DFT results

compound	case	theory	remark	O-H bond distance [Å]	O-C bond distance [Å]	O(adsorbate)-Hf(surface) bond distance [Å]	d(H···F) of the donated H-bond [Å]	z coordinate relative to the highest non-hydrogen atom of the slab without adsorbate [Å]
amorphous HfO2 with 6.7 F per nm²	O atom (bonded to H and C, and to Hf of the surface; donating an H bond to F) of intact adsorbed EtOH, coverage 0.84 per nm²	r²SCAN+rVV10	one small patch, and a learned potential made the glass; the surface is metastable, as it has a lower form; a bond of the surface opens	0.98	1.45	2.20	1.65	-0.7